Within HSE06, MgCd2O3 (#63) is found to have a calculated direct gap Eg^dir of 2.53 eV, a calculated band gap with SOC of 1.69 eV, a D_calc of 5.91 g cm⁻³ and a formation energy with respect to competing phases of 60 meV atom⁻¹.
Within r2SCAN, from the Fermi surface, La3Cr2N6 (#139) is found to have a direction-averaged plasma frequency of 2.68 eV.